Calculated properties

| formula | space group | case | method | shortest O–O bond length at the defect [angstrom] | d(O–O), 2nd shortest at the defect [angstrom] |
|---|---|---|---|---|---|
| hafnium dioxide | Pca21 | oxygen–oxygen defect pair (O_i–O_i), charge 0, at a 3-fold site of O, C1 symmetry | PBEsol at r²SCAN's lattice | 1.455 | 1.460 |